PBEsol predicts that cubic SnAuSb (space group P213, cubic) has a DOS within ~0.4 eV of E_F of 0.413 states/eV per atom, an isotropic shear modulus μ (Hill approximation) of 23.69 GPa, a VRH-averaged elastic modulus E of 64.88 GPa, a C11 of 138.0 GPa, a C12 of 55.01 GPa and a C44 of 15.98 GPa. r²SCAN predicts that Cu substituting for Li in LiBa2RuO6 (space group Fm-3m) (1 in 4) has a DOS within ~0.4 eV of E_F of 0.380 states/eV per atom, a spin polarization ratio near the Fermi energy of 66.02 %, a M_tot per cell of 6.642 μ_B and a max. atomic spin moment m_s of 0.831 μ_B. HSE06 gives Mo4AsP7 (space group P1) a DOS within ~0.4 eV of E_F of 0.120 states/eV per atom. LDA gives trigonal ordered Ge1.5Si3.5C (space group P3m1, trigonal) a DOS within ~0.4 eV of E_F of 0.119 states/eV per atom. PBEsol gives a neutral Zr vacancy in Zr2MoSi2 (space group P4/mbm) (30-atom cell) a DOS within ~0.4 eV of E_F of 0.496 states/eV per atom. HSE06 predicts that a Li dopant on a vanadium site (Li_{V}) in B2 RuV (space group Pm-3m, cubic) (1 in 16) has a DOS within ~0.4 eV of E_F of 0.848 states/eV per atom. TM predicts that an Ag dopant on a Ni site (Ag_{Ni}) in tetragonal Al2NiIr2MnTi2 (space group P-4m2, tetragonal) (1 in 4) has a DOS within ~0.4 eV of E_F of 0.417 states/eV per atom. PBEsol predicts that orthorhombic Al8Rh7Co (space group Cmmm, orthorhombic) (middle pair) has a DOS within ~0.4 eV of E_F of 0.355 states/eV per atom and a pair association energy (negative favors association) of -0.010 eV.